| compound | method | remark | result |
|---|---|---|---|
| amorphous Ge29Si24Sb16Te31 | r2SCAN+rVV10 | a learned potential made the glass; this method failed its lab check; its conductivities tend to be low | Allen–Feldman κ at 600 K 0.167 W m-1 K-1 |
| amorphous HfNbOx (Hf:Nb = 84:16) | r2SCAN+rVV10 | a learned potential made the glass; this method failed its lab check; its conductivities tend to be low | Allen–Feldman κ at 600 K 1.02 W m-1 K-1 |
| amorphous Si₀.₇₂Y₀.₁₈Al₀.₁Ox | r2SCAN+rVV10 | a learned potential made the glass; this method failed its lab check; its conductivities tend to be low | Allen–Feldman κ at 600 K 0.963 W m-1 K-1 |
| amorphous Ge–As–Se (30 at.% Ge, 25 at.% As and 45 at.% Se) | r2SCAN+rVV10 | a learned potential made the glass; this method failed its lab check; its conductivities tend to be low | Allen–Feldman κ at 100 K 0.149 W m-1 K-1; Allen–Feldman κ at 150 K 0.160 W m-1 K-1; Allen–Feldman κ at 200 K 0.164 W m-1 K-1; Allen–Feldman κ at 250 K 0.166 W m-1 K-1; Allen–Feldman κ at 400 K 0.169 W m-1 K-1; Allen–Feldman κ at 500 K 0.170 W m-1 K-1 |
| amorphous Nb₀.₅₅Ga₀.₄₅Ox | r2SCAN+rVV10 | a learned potential made the glass; this method failed its lab check; its conductivities tend to be low | Allen–Feldman κ at 600 K 0.808 W m-1 K-1 |
| amorphous Al89La11 oxynitride with 43% N | r2SCAN+rVV10 | a learned potential made the glass; this method failed its lab check; its conductivities tend to be low | Allen–Feldman κ at 100 K 0.443 W m-1 K-1; Allen–Feldman κ at 150 K 0.717 W m-1 K-1; Allen–Feldman κ at 200 K 0.928 W m-1 K-1; Allen–Feldman κ at 250 K 1.08 W m-1 K-1; Allen–Feldman κ at 400 K 1.34 W m-1 K-1; Allen–Feldman κ at 500 K 1.42 W m-1 K-1 |
| amorphous indium tin gallium oxide (In₀.₆₄Sn₀.₂₉Ga₀.₀₇O₁.₆₄₅) | r2SCAN+rVV10 | a learned potential made the glass; this method failed its lab check; its conductivities tend to be low | Allen–Feldman κ at 600 K 0.884 W m-1 K-1 |
| amorphous Si:H (24 at.% H, mass density 2.041 g cm⁻³) | r2SCAN+rVV10 | a learned potential made the glass; this method failed its lab check; its conductivities tend to be low | Allen–Feldman κ at 600 K 0.606 W m-1 K-1 |